1. iron-doped 2H-MoSe2 (P63/mmc) at a doping level of 6.7×10²⁰ atoms/cm³ (4.17% Mo-site substitution), bulk vdW solid, neutral dopant array, undoped-host lattice parameters from r2SCAN+rVV10, site point group mm2, SOC off: LAK on r2SCAN+rVV10 geometries (remark: not checked against measurements; another form is close in energy, and other methods may prefer it) mean energy of the minority-spin Fe d level in the conduction band (above the valence band edge) 1.23 eV, bottom of the minority-spin Fe d level in the conduction band (above the valence band edge) 0.75 eV, top of the minority-spin Fe d level in the conduction band (above the valence band edge) 1.91 eV, filling of the minority-spin Fe d level in the conduction band 0.0 %, share on Fe of the minority-spin Fe d level in the conduction band 44 %